Computed values

magnesium-doped HfO₂ in the polar Pca2_1 phase, Mg on 3.12% of cation sites with compensating V_O on 1.56% of O sites, stress-free, one quasi-random Hf31MgO63 cell
functional: DFT-r2SCAN
remark: not checked against measurements
mean optical dielectric constant: 4.64

CH₃CH₂CH₂CH₂(ads) → CH₃CH₂CH₂CH(ads) + H(ads) on RhAl(110) with mixed Al/Rh termination
functional: RPBE//rev-vdW-DF2
remark: not checked against measurements
ΔE_rxn (species adsorbed separately): 0.26 eV

zinc-blende SiGe in F-43m, Re on Si's site, an ordered alloy, net spin 2 μB at charge +1 and 1 μB at charge 0
functional: HISS
remark: such values missed their lab check
vertical emission energy for radiative electron capture at charge state +1: 1.07 eV
vertical optical transition energy for electron ionization at q = 0: 1.19 eV
photon energy of vertical emission on hole capture at charge 0, if radiative: 0.16 eV
vertical hole photoionization energy of the defect in charge state +1: 0.28 eV

gas-phase dissociative ionization e⁻ + GeMe3(OSiH3) → GeMe3 + SiH3O⁺ (rearranged) + 2 e⁻
functional: r2SCAN-D4//ωB97X-D3(BJ)
remark: not checked against measurements
thermodynamic threshold energy at 0 K: 10.97 eV

Mg-doped m-ZrO₂ (P21/c), 3.12 cat% Mg, with 1.56% compensating O vacancies, stress-free, one quasi-random Zr31MgO63 cell
functional: DFT (LDA)
remark: not checked against measurements
shortest pseudocubic lattice parameter: 5.093 Å
length of the middle pseudocubic axis: 5.164 Å
longest pseudocubic axis: 5.248 Å

rutile-structured TiO₂ with 1 magnesium substituted for titanium and 1 missing oxygen atom per 8 formula units, lowest arrangement found, (110) film clamped to the lattice of IrO2, space group P1, the ideal rutile cell's axes a ≤ b
functional: DFT (LDA)
remark: the same calculation in r2SCAN+rVV10 missed its lab check; functionals disagree on whether it's polar; for one orientation of the dopants; the cell is polar, so this may be a frozen ferroelectric's response; r2SCAN+rVV10 missed a lab check of how strain shifts anatase's soft mode; undoped rutile TiO2 comes out much too soft
polar soft-mode frequency ωSM along a: 46 cm-1
frequency of the b-polarised soft phonon: 46 cm-1
polar soft-mode frequency ωSM along c: 46 cm-1
soft-mode fraction of the ionic dielectric constant along a: 0.15
fractional soft-mode contribution to ε_ion along b: 0.13
c-axis soft-mode contribution normalized to the c-axis ionic dielectric constant: 0.27

reaction Cu(hfac)2(g) + 4 AlH3(N(CH3)3)(g) → CuAl2(s) + 2 AlH2(hfac)(g) + 4 N(CH3)3(g) + 4 H2(g), hfac: hexafluoroacetylacetonate
functional: ωB97M(2) with measured sublimation enthalpies and rev-vdW-DF2's formation energy of the solid
remark: the same calculation in ωB97M-V missed its lab check
ΔH_298K for the reaction: -2.90 eV

the gas-phase dissociative ionization e⁻ + Sb(SiMe3)3 → Sb(SiMe3)2⁺ + SiMe3 + 2 e⁻
functional: B2GP-PLYP-D3(BJ)//ωB97X-D3(BJ)
remark: not checked against measurements; a ground state's spin is unsure
thermodynamic threshold energy at 0 K: 9.93 eV

bare α-quartz SiO2(0001), closed by siloxane bridges, band of the torsion of CH3 bonded to N (one mode per cell) at the reacting site after the step Hf(NEtMe)4 → Hf(NEtMe)3* + NEtMe*, 1.4 nm² cell
functional: r2SCAN+rVV10
remark: not checked against measurements; the product may have lower forms; less sure, as it couples to atoms that were held
IIR per cell (E ⊥ surface): 1.3 km/mol

gaseous GeMeF, name: fluoro(methyl)germanium
functional: ωB97M-V//ωB97X-D3(BJ)
Ge 4p character of the orbital vacated on vertical ionization: 34 %
C 2p character of the orbital vacated on vertical ionization: 27 %
Ge 4s character of the orbital vacated on vertical ionization: 21 %
F 2p character of the orbital vacated on vertical ionization: 8 %
H 1s character of the orbital vacated on vertical ionization: 4 %
RMS radius of the orbital vacated by vertical ionization: 1.7 Å

bare Cu(111), reaction Hf(NMe2)4 → C8H23HfN4* + H* (by C-H scission; Hf(NMe2)4 = tetrakis(dimethylamido)hafnium) at a full inhibitor layer of HCOOH (bound by HCOOH → CHO2* + ½ H2; 6.7 per nm²), less one molecule per cell,, 1.48 nm² cell, gas at 10 Pa
functional: transition-state theory on r2SCAN+rVV10
remark: not checked against measurements; an unconfirmed saddle; assumes that the H is carried off; the inhibitors move aside, over an unknown barrier; with estimated vibrations
log10 of the net rate per site in s⁻¹ at 150 °C, ignoring competing reactions: 4.1
log10 of the net rate per site in s⁻¹ at 250 °C, ignoring competing reactions: 4.1
log10 of the net rate per site in s⁻¹ at 350 °C, ignoring competing reactions: 3.7

alpha-GeTe in R3m, rhombohedral, Ag in an interstitial position
functional: DFT-HSE06
remark: a lower state may be missing; this method missed its lab check
most positive stable charge: 1 e
lower limit of the stable charge states: -1 e

bare TiN(100), reaction MoOF4 → MoOF3* + F* at a full inhibitor layer of butanethiol (bound by BuSH → C4H9S* + ½ H2; 5.6 per nm²), 1.78 nm² cell
functional: optB88-vdW//r2SCAN+rVV10
remark: not checked against measurements; other bonds change too; the inhibitors move aside, over an unknown barrier; the reference layer relaxed to a lower form
final-state energy with products adsorbed, relative to reactants at infinite separation: -1.36 eV

HF attack on a SiH(GeH₃)₂-GeH₃ cluster representing SiGe with Si–Ge bond rupture in aqueous medium, 3 further explicit waters, etchant at 1 mol/L, an alternative to the lowest path found, direct path with no adduct
functional: PBE0-D3(BJ)/SMD//B3LYP-D4
remark: this method missed its lab check; ωB97M-V's barriers for Ge and SiGe are far above those from measured etch rates
Δ‡G at 25 °C (greatest increase from the reactants or any preceding local minimum): 121.7 kJ/mol

H-atom loss on electron ionization of gaseous AsHI (products: AsI⁺ + H + 2 e⁻)
functional: B2GP-PLYP-D3(BJ)//ωB97X-D3(BJ)
remark: not checked against measurements
thermodynamic threshold energy at 0 K: 11.01 eV

HCOOH on the hydroxylated (1̄11) facet of monoclinic-phase ZrO₂ bearing 4.5 bridging OH nm⁻², coverage 0.75 per nm², reacted: split into CHO2 (on Zr) and H (on O), 1 O-H bond opened
functional: rev-vdW-DF2//r2SCAN+rVV10
remark: not checked against measurements; other products may be lower
adsorption energy of the reacted state relative to the gas-phase molecule (negative if exothermic): -2.08 eV

(111) surface of silicon with every outermost atom terminated by a single hydrogen atom, etch step (*Si)GeH(OH)2 → *Si(OH) + GeH(OH)(g) (GeH(OH) leaving), 1.15 nm² cell
functional: transition-state theory on r2SCAN+rVV10
remark: this method missed its lab check on barriers
log10 of the barrier-crossing rate constant in s⁻¹ at 25 °C: -6.6
log10 of the barrier-crossing rate constant in s⁻¹ at 250 °C: 1.6
log10 of the barrier-crossing rate constant in s⁻¹ at 600 °C: 6.0

SiHCl₃ + (CH₃)₃CNH₂ → SiCl₃NHC(CH₃)₃ + H₂ (gas-phase protonolysis)
functional: ωB97X-D3(BJ)
distance between the newly bonded Si and N atoms in the first product: 1.68 Å
Si-N Mayer BO (bond formed, product 1): 1.31
Hirshfeld partial charge on the Si atom of the first product: 0.38 e
internuclear distance R(H–H) of the bond created in the second product: 0.76 Å
second-product Mayer bond order for the new H-H bond: 1.00

zinc-blende GaP in F-43m, Hf on Ga's site, charge +1
functional: DFT-HSE06
remark: from a small supercell, whose images affect the defect strongly
direction-independent on-site spring constant k of hafnium: 15.5 eV/Å²

non-crystalline Ga-Zn oxide of metal composition Ga:Zn = 1:5, O atom (bonded to 5 Zn; 3.12 Å from the defect) at interstitial H (charge +1; as a hydroxyl; nearest metals Zn at 2.4 Å, Zn at 2.5 Å, Zn at 2.5 Å, Zn at 2.6 Å and Zn at 2.6 Å)
functional: DFT-r2SCAN
remark: such values missed their lab check; a learned potential made the glass
¹⁷O C_Q: -2.04 MHz
ηQ: 0.69

alpha-Al2O3 in R-3c, vacancy on O's site, charge +2
functional: DFT-HSE06
remark: a lower structure may have been missed; this charge state may not be the stable one
distance from the vacancy site to its 4 nearest Al neighbors: 2.15 Å

gaseous WS⁻, quartet, anion of: tungsten monosulfide
functional: ωB97X-D3(BJ)
remark: a ground state's spin is unsure
distance between W and S: 2.149 Å

elementary step CCHCHC* + * → CHCHC* + C* on Ru(0001)
functional: rev-vdW-DF2
remark: not checked against measurements
ΔE_rxn (species adsorbed separately): 0.28 eV

Sc₂Pt₃Si₂ in Pbam, orthorhombic, r2SCAN structure, axes c < a < b
functional: DFT-r2SCAN
average Fermi velocity: 3.78 ×10⁵ m/s

an antiparallel bilayer of GaS on H-MoTe2 in AbA CbbC stacking, sites lettered from the bottom, anions in capitals, strained to a common lattice
functional: rev-vdW-DF2
remark: not checked against measurements
computed band-gap energy: 1.0 eV

polar orthorhombic (Pca21) HfO2 with Gd on 12.5% of the cation sites and Nb on 12.5% of the cation sites, stress-free, one quasi-random Hf24Gd4Nb4O64 cell
functional: DFT-HSE06
remark: not checked against measurements
bulk modulus (Voigt–Reuss–Hill average): 161 GPa
G_VRH: 96 GPa

NH₂- and NH-covered beta-phase Si₃N₄(0001) (6.0 and 6.0 per nm², respectively), Hf atom (bonded to 4 I, and to N of the surface) of intact adsorbed HfI4, coverage 0.67 per nm²
functional: HSE06 ΔSCF on r2SCAN+rVV10 geometries
remark: not checked against measurements; less sure, as electrons probably drifted into a level that the hole pulls down; less sure for a transition metal in a compound
ΔEB(Hf 4f7/2) relative to Hf bound to 4 I in HfI₄(g): -2.12 eV

amorphous 2:1:1 indium-gallium-zinc oxide, O atom (bonded to 1 In, 1 Ga and 2 Zn; to 1 In and 2 Zn without the defect; 3.82 Å from the defect) at interstitial H (charge -1; as H on metal; nearest metals Zn at 1.6 Å, In at 1.8 Å, In at 3.2 Å, In at 3.4 Å and Ga at 3.5 Å)
functional: DFT-r2SCAN
remark: such values missed their lab check; a learned potential made the glass; usually not the lowest form at this charge; includes a lasting rearrangement of the glass
¹⁷O C_Q: 1.20 MHz
ηQ: 0.44

amorphous InGaZnO4 (cooled at 270 K/ps), O atom (neighbours Ga at 1.80 Å (which has 4 O), Zn at 1.94 Å (4 O), In at 2.12 Å (5 O)), defect-free, quenched sample 2
functional: DFT-r2SCAN
remark: not checked against measurements; a learned potential made the glass
O 1s BE shift (initial state only) vs. mean O BE of the defect-free film: 0.05 eV

atomic I adsorbed on Si-terminated PtSi(011) (axes b < a < c), 1.58 nm² cell
functional: rev-vdW-DF2
work function at a coverage of 5.1 per nm²: 5.01 eV
mean Bader charge per adsorbate at 5.1 per nm²: -0.41 e
work function at a coverage of 5.7 per nm²: 4.97 eV
mean Bader charge per adsorbate at 5.7 per nm²: -0.38 e
work function at a coverage of 6.3 per nm²: 4.95 eV
mean Bader charge per adsorbate at 6.3 per nm²: -0.36 e

gas-phase reaction CuCl(PH3) → CuCl + PH3
functional: a collision-limit estimate on CCSD(T)//PBE0-D3(BJ)
remark: not checked against measurements
upper limit of log10 k∞ (k∞ in s⁻¹) at 200 °C: -2.4
upper limit of log10 k∞ (k∞ in s⁻¹) at 300 °C: 1.0
upper limit of log10 k∞ (k∞ in s⁻¹) at 400 °C: 3.4

gas-phase reaction Ag(OtBu) → Ag(OH) + Me2C=CH2
functional: r2SCAN-D4//ωB97M-V
remark: not checked against measurements; the program warned about an electronic state
single-step barrier height in enthalpy at 298 K: 183.5 kJ/mol